| compound | space group | theory | result |
|---|---|---|---|
| monoclinic SiPN$_{3}$ | #9 | r2SCAN meta-GGA | minimum P–N interatomic distance 1.53 Å; minimum Si–N interatomic distance 1.64 Å |
| trigonal LiSrY$_{2}$B$_{3}$O$_{9}$ | #150 | r2SCAN meta-GGA | minimum B–O interatomic distance 1.36 Å; minimum Li–O interatomic distance 1.92 Å; minimum Y–O interatomic distance 2.25 Å; minimum Sr–O interatomic distance 2.62 Å |
| tetragonal Mn$_{2}$La$_{2}$SrO$_{7}$ | #139 | r²SCAN+U | minimum Mn–O interatomic distance 1.95 Å; minimum La–O interatomic distance 2.36 Å; minimum Sr–O interatomic distance 2.75 Å |
| tetragonal Bi$_{4}$GaCa$_{2}$ | #139 | r²SCAN+rVV10 | minimum Bi–Bi interatomic distance 3.34 Å; minimum Ca–Ga interatomic distance 3.34 Å |
| CaLaPuN3 | P21/m | r2SCAN meta-GGA | minimum Pu–N interatomic distance 2.34 Å; minimum La–N interatomic distance 2.47 Å; minimum Ca–N interatomic distance 2.55 Å |
| Cr6AlGe | Pm-3 | r2SCAN meta-GGA | minimum Cr–Cr interatomic distance 2.36 Å; minimum Cr–Al interatomic distance 2.64 Å; minimum Cr–Ge interatomic distance 2.64 Å |
| triclinic C$_{32}$H$_{26}$O$_{2}$ | #2 | r²SCAN+rVV10 | minimum C–H interatomic distance 1.08 Å; minimum C–C interatomic distance 1.35 Å; minimum C–O interatomic distance 1.35 Å |
| hexagonal rubidium nickel fluoride | - | r²SCAN+U | minimum Ni–F interatomic distance 2.01 Å; minimum Rb–F interatomic distance 2.91 Å |
| CaNpTiO6 | P-31c | r2SCAN meta-GGA | minimum Ti–O interatomic distance 1.97 Å; minimum Np–O interatomic distance 2.06 Å; minimum Ca–O interatomic distance 2.40 Å |
| tetragonal RhFe$_{4}$ | #139 | r2SCAN meta-GGA | minimum Fe–Fe interatomic distance 2.49 Å; minimum Fe–Rh interatomic distance 2.57 Å |
| rhombohedral InZn$_{3}$Y$_{4}$ | #166 | r2SCAN meta-GGA | minimum Y–Zn interatomic distance 3.03 Å; minimum Y–In interatomic distance 3.17 Å |
| orthorhombic SnAl$_{5}$La$_{12}$ | #71 | r2SCAN meta-GGA | minimum Al–Al interatomic distance 2.65 Å; minimum La–Al interatomic distance 3.16 Å; minimum La–Sn interatomic distance 3.56 Å |
| trigonal Mg$_{4}$La$_{2}$Ca$_{3}$ | #164 | r2SCAN meta-GGA | minimum La–Mg interatomic distance 3.31 Å; minimum Mg–Mg interatomic distance 3.35 Å; minimum Ca–Mg interatomic distance 3.36 Å |
| monoclinic RuNa$_{3}$O$_{4}$ | #12 | r2SCAN meta-GGA | minimum Ru–O interatomic distance 1.87 Å; minimum Na–O interatomic distance 2.25 Å |
| monoclinic Ba4 Br2 I1 Sb1 | P2/m | r²SCAN+rVV10 | minimum Ba–Br interatomic distance 3.32 Å; minimum Ba–Sb interatomic distance 3.36 Å; minimum Ba–I interatomic distance 3.47 Å |
| hexagonal FeWP$_{2}$ | #194 | r2SCAN meta-GGA | minimum Fe–P interatomic distance 2.32 Å; minimum W–P interatomic distance 2.45 Å |
| PdGa2Al8 | C2/m | r2SCAN meta-GGA | minimum Pd–Al interatomic distance 2.70 Å; minimum Al–Al interatomic distance 2.75 Å; minimum Ga–Al interatomic distance 2.75 Å |
| tetragonal AuSrSi$_{3}$ | #107 | r2SCAN meta-GGA | minimum Au–Si interatomic distance 2.52 Å; minimum Sr–Si interatomic distance 3.27 Å |
| monoclinic PaCa$_{3}$N$_{4}$ | #13 | r2SCAN meta-GGA | minimum Pa–N interatomic distance 2.22 Å; minimum Ca–N interatomic distance 2.45 Å |
| C15H15N3O5S | P-1 | r²SCAN+rVV10 | minimum H–N interatomic distance 1.02 Å; minimum C–H interatomic distance 1.08 Å; minimum C–O interatomic distance 1.21 Å; minimum C–N interatomic distance 1.34 Å; minimum C–C interatomic distance 1.38 Å; minimum O–S interatomic distance 1.46 Å |
| orthorhombic InCuY$_{2}$Te$_{4}$ | #63 | r²SCAN+rVV10 | minimum Cu–Te interatomic distance 2.62 Å; minimum Y–Te interatomic distance 3.02 Å; minimum In–Te interatomic distance 3.30 Å |
| orthorhombic Co$_{3}$Tb$_{2}$Ge$_{5}$ | #72 | r2SCAN meta-GGA | minimum Co–Ge interatomic distance 2.28 Å; minimum Tb–Ge interatomic distance 2.86 Å |
| orthorhombic Pr$_{7}$Li$_{8}$Ge$_{10}$ | #65 | r2SCAN meta-GGA | minimum Ge–Ge interatomic distance 2.50 Å; minimum Li–Ge interatomic distance 2.61 Å; minimum Li–Li interatomic distance 2.61 Å; minimum Pr–Ge interatomic distance 3.13 Å; minimum Li–Pr interatomic distance 3.15 Å |
| rhombohedral Pt$_{3}$Pd$_{5}$ | #166 | r2SCAN meta-GGA | minimum Pd–Pd interatomic distance 2.77 Å; minimum Pd–Pt interatomic distance 2.77 Å; minimum Pt–Pt interatomic distance 2.77 Å |